AlN, B_Al–Mg_Al pair, charge +1, spin 1, about Cs symmetry, nucleus: Al with 4 N at 1.87 to 1.91 Å, 6.03 Å from the atom with the most spin
functional: PBEsol on HSE06 geometries
remark: the isotropic part lacks core polarization
isotropic hyperfine parameter a for ²⁷Al: -7.78 MHz
²⁷Al anisotropic hyperfine constant b (A∥ = a + 2b): 0.52 MHz

alpha-Al2O3, Zn_Al–Cu_i pair, charge +1, spin 1/2, about C1 symmetry, nucleus: Al with 6 O at 1.83 to 1.97 Å and 1 Cu at 2.28 Å, 2.28 Å from the atom with the most spin
functional: r²SCAN on HSE06 geometries
remark: the isotropic part lacks core polarization
isotropic hyperfine parameter a for ²⁷Al: -5.00 MHz
²⁷Al anisotropic hyperfine constant b (A∥ = a + 2b): 0.83 MHz